Simulation summary

We ran HSE06 hybrid DFT on a neutral Si-site vacancy (next to 3 Nb, 5 Si, 1 Ta and 1 W) in TaNbWSi6 in No. 42 (periodic cell with 27 atoms) and found that its D(E) averaged from about 0.4 eV below to about 0.4 eV above EF is 0.307 states/eV per atom. When a N atom occupying a C lattice site (site 3 of 4) in Si2C in No. 8 (x_N = 25%) is calculated with DFT (PBEsol), the D(E) averaged from about 0.4 eV below to about 0.4 eV above EF is 0.204 states/eV per atom.